Computed values

crystal & space group & case & theory & result \\
\hline
Mg2ZnO3 & #164 & (0001)-plane biaxial strain: +1.2% & LDA & strain component in the direction normal to (0001) -0.678 % \\
ordered Rb0.6Na0.4Br & #139 & - & HSE06 & calculated E_gap 5.0 eV \\